Calculated properties

r2SCAN+D3(BJ) predicts that Pt₃STe₄Se in R3 has an average volume per atom of 23.1 Å^3/atom.
MACE-MPA-0 (machine-learned potential) predicts that Ge₂N₂O in Cmc2₁ (+2% uniaxial strain along [010]) has an E_strained − E_unstrained of 1.877 meV atom⁻¹ and a uniaxial stress (tension positive) of 2.095 GPa.
r2SCAN meta-GGA predicts that In₂GaP₃ in I4̄m2 (-0.75% biaxial strain in the (001) plane) has a lowest optical-branch frequency at the BZ center (negative for an imaginary mode) of 66.95 cm-1, a κl,avg (300 K) of 44.31 W/(m K), an in-plane (⊥ c) lattice thermal conductivity at 300 K of 48.16 W/(m K) and an isotopically pure lattice thermal conductivity κ_pure at 300 K, averaged over x, y and z of 45.43 W/(m K).
Experiment gives YS (Fm-3m) a = 5.496 Å (cubic) and a density of 4.95 g/cm³ (cubic, theoretical density). r2SCAN meta-GGA predicts that rock-salt YS in Fm-3m has a lattice constant a of 5.524 Å, a density of 4.768 g/cm3, an avg. NN distance rNN of 2.762 Å and a mean separation ⟨d⟩ between yttrium and its 6 closest neighbors of 2.762 Å.
GGA-PBEsol gives Cu₂AgSn₂ in P3̄m1 a lowest optical-branch frequency at the BZ center (negative for an imaginary mode) of 64.22 cm-1, a 300 K lattice-scattering resistivity in the basal plane of 14.59 μΩ-cm, a c-axis electron-phonon resistivity at 300 K of 9.589 μΩ-cm, an electron-phonon coupling strength λ of 0.560 and an electron mean free path at 300 K of 8.383 nm.
AM05 predicts that CoZnSn₂O₆ in R3 has a computed VBM–CBM gap of 0.00 eV.
PET-MAD-S 1.6 (machine-learned potential) predicts that lanthanum tungsten nitride (LaWN₃) in P2₁/m has a formation energy from the elements of -1.21 eV/atom.
GGA-PBEsol predicts that BeHgMgSe₃ in Imm2 has a formation energy from the elements of -0.67 eV/atom.
HSE06 hybrid DFT gives InAl₃P₂Sb₂ in P3m1 a computed VBM–CBM gap of 0.97 eV.
GW (G₀W₀@r2SCAN) gives RbMgAsBrCl5 in P1 a computed VBM–CBM gap of 5.55 eV.
r2SCAN+SOC predicts that SrSc2O4 in Ama2 has an average volume per atom of 17.0 Å^3/atom.
HSE06 hybrid DFT predicts that Ca₂Zn₂GeSn in P6̄m2 has an average volume per atom of 23.8 Å^3/atom.